zinc blende gallium antimonide (F-43m, #216), Re_Ga by r2SCAN+rVV10 with HSE06 band edges (remark: a charge may not be stable) → most positive stable charge state 0.00 e, lower limit of the stable charge states -1 e
Al(CH3)2Cl adsorbed on Al-terminated θ-CuAl2(001) precovered with 1.1 iPr-amd per nm², 1.83 nm² cell, iPr-amd: N,N'-diisopropylacetamidinate by optB88-vdW//rev-vdW-DF2 (remark: the same calculation in rev-vdW-DF2 missed its lab check on clean surfaces; the clean surface's cell may differ in width) → shift in adsorption energy vs. the clean surface (positive if weaker) -0.10 eV
rutile GeO2 (P42/mnm), As on Ge's site next to a vacancy of O, charge 0, spin 1/2, about Cs symmetry, nucleus: Ge with 5 O at 1.87 to 1.96 Å, with the most spin by hybrid DFT (HSE06) (remark: this charge is never the stable one; the isotropic part lacks core polarization) → ⁷³Ge Fermi contact hyperfine interaction -716 MHz, anisotropic ⁷³Ge hyperfine coupling constant b (A∥ = a + 2b) -12.9 MHz
a free-standing (-111) film of 6 cation layers cut from monoclinic (P21/c) ZrO2, with 2 H2O taken up on each face, doped with 1 La for Zr and 1 interstitial H per 44 Å² cell, dopants in the second cation layer by one-shot HSE06 on r2SCAN+rVV10 orbitals and geometries (remark: not checked against measurements; sensitive to the arrangement of H; the k-mesh can miss a band edge) → ionisation energy at the face closer to the dopants 7.12 eV, IP (far surface) 7.36 eV, electron affinity χ on the dopant side 1.72 eV, electron affinity χ on the far side of the film 1.96 eV, theoretical bandgap energy (counting any surface states) 5.4 eV
N6 Ta5 (P63/mcm, #193), diffusion of interstitial scandium by PBEsol on r2SCAN geometries (remark: not checked against measurements; a lower path may be missing; may be a little too low, as the path may rely on the cell's periodic images) → activation energy for migration within the (001) plane 4.86 eV, upper bound on the migration barrier for three-dimensional diffusion 7.18 eV, transition-state solution energy of Sc, highest saddle, vs. elemental bulk Sc 3.24 eV
Sb-doped 2H-WS2 (P63/mmc) with 1% of S sites substituted (3.7×10²⁰ cm⁻³), bulk layered material, ordered neutral dopants, lattice constants fixed at pristine r2SCAN+rVV10 values, SOC neglected by TASK on r2SCAN+rVV10 geometries (remark: not checked against measurements) → hole Fermi energy Ev − EF of the undoped host at equal hole density in the rigid-band approximation 0.280 eV, rigid-band DOS at EF of the host at the same p-type carrier concentration 2e+21 per eV per cm³
Ni at the fcc Cu Σ7 (111) twist GB, dopant on Cu site, 2.58 dopant atoms/nm² by LAK + Landauer transport (remark: the same calculation in r2SCAN missed its lab check on pure metals' clean boundaries; the solute hardly binds there; the solute's site lies off the boundary plane; the solute changed the boundary's structure; may not be converged) → additional specific resistance due to the solute 0.054 fΩ m², AR 0.158 fΩ m², mean electron reflection probability 15.0 %, Landauer G/A 0.9475 ×10¹⁵ S/m²
bare Rh(111), surface Rh atom (bonded to 9 Rh, and to Cl of the adsorbate; level with the adsorbate-free surface's top heavy atom; one of 4 alike) beside the adsorbed product of the step WCl5 → WCl4* + Cl*, coverage 1.01 per nm² by RPBE ΔSCF on r2SCAN+rVV10 geometries (remark: its lab check passed, but had no case like this; the product may have lower forms) → Rh 3d5/2 core-level binding energy (CLBE, Fermi-level reference, aligned to one measured peak) 306.89 eV, Rh 3d5/2 core-level shift with respect to the substrate line -0.33 eV
hydroxylated monoclinic ZrO2(-111), with 4.5 bridging OH per nm², surface O atom (bonded to Zr, and to Ti of the adsorbate; accepting an H bond from O; 0.4 Å above the adsorbate-free surface's top heavy atom) beside the adsorbed product of the step O-H* + Ti(NMe2)4 → O-Ti(NMe2)3* + HNMe2, coverage 0.75 per nm² by r2SCAN ΔSCF on r2SCAN+rVV10 geometries (remark: its lab check passed, but had no case like this; the product may have lower forms) → binding energy Eb of the oxygen 1s level with respect to the vacuum level of the surface without adsorbates (calibrated to one measured line) 534.55 eV, O 1s core-level shift with respect to the substrate line -0.12 eV, initial-state contribution to the O 1s core-level shift relative to the substrate peak 0.01 eV, screening component of the substrate-referenced oxygen 1s binding-energy shift -0.13 eV
interstitial O in amorphous In-Ga-Zn oxide (In:Ga:Zn = 1:1:2), at a site where it rests at charge 0 as a peroxide ion, with O bonded to Ga at 1.93 Å, Zn at 2.04 Å, and O bonded to Ga at 1.89 Å, Zn at 1.97 Å, Fermi level at the conduction band minimum, against ½O2 by DFT (r2SCAN) (remark: a learned potential made the glass; not checked against measurements, and a related check on crystals missed; one site in one model) → formation energy at charge -2 -1.50 eV
interstitial O near the interface of Al2O3 on cation-terminated In0.5Ga0.5As(001), 9.0 Å into the In0.5Ga0.5As from interface 2, the lower cation-terminated (001) face of In0.5Ga0.5As against Al2O3, bonded to 1 As + 1 Ga at charge 0, bonded to 2 Ga + 2 In at charge -2 by HISS (remark: one site in one model; one charge is only metastable; its depth differs with its charge; the same calculation in HSE06 missed its lab check) → 0/-2 CTL relative to the In0.5Ga0.5As VBM 1.35 eV
an O vacancy with added S near the interface of amorphous SiO2 on amorphous InGaZnO4, 6.4 Å into the amorphous InGaZnO4 from interface 1 by hybrid DFT (HSE06) (remark: one site in one model) → total spin magnetization in charge state 0 0.00 μB, S–Ga bond length, the shortest bond of the S atom, in charge state 0 2.286 angstrom, intrinsic atomic orbital charge, S atom, q = 0 -0.47 e
Si(100)-(2×1), with one Br on each dimer atom, etch step (*Si)2(*SiBr)SiBr + MeOH(g) → (*Si)2(*SiBr)Si(OCH3) + HBr(g) (MeOH replacing Br), 1.18 nm² cell by HSE06-D3(BJ)//r2SCAN+rVV10 with a ωB97M-V cluster correction (remark: not checked against measurements) → initial-state adsorption energy Ead (negative for binding) -0.21 eV, overall reaction energy (isolated reactants to isolated products) 0.15 eV, reaction energy from separated reactants to adsorbed products -0.08 eV, desorption energy of the gas-phase product 0.23 eV
hafnon (hafnium silicate), Ge_Hf, charge +1, spin 1/2, about C1 symmetry, nucleus: O with 1 Si at 1.68 Å, 1 Ge at 1.93 Å and 1 Hf at 2.37 Å, 2.62 Å from the atom with the most spin by hybrid DFT (HSE06) → Fermi contact hyperfine coupling a_iso of ¹⁷O -6.46 MHz, ¹⁷O anisotropic HFCC A_aniso (A∥ = A_iso + 2A_aniso) -3.55 MHz, integrated spin magnetization in the atom's Voronoi volume 0.018 electrons, local s-channel spin population (PAW-sphere projection) 0.001 electrons, p-projected spin magnetization within the atom's PAW sphere 0.016 electrons
an O vacancy with added 2 F near the interface of Al2O3 on Si(001), 0.2 Å into the amorphous Al2O3 from interface 1, the upper (001) face of Si against Al2O3 by hybrid DFT (HSE06) (remark: one site in one model) → total spin magnetization in charge state 0 0.00 μB
unsupported (001) nanosheet comprising 6 cationic layers of orthorhombic Pca21-Hf0.5Zr0.5O2, P along c, Hf and Zr in alternate planes, biaxial strain -3%, 1 OH⁻ on the positive polar surface and 1 H⁺ on the negative polar surface per 25 Å² cell by PBEsol on r2SCAN+rVV10 geometries (remark: not checked against measurements; rough, as the bare film leaves this phase) → E(products) − E(reactants) per pair of charges put on the faces when the bare slab takes up H2O -0.286 eV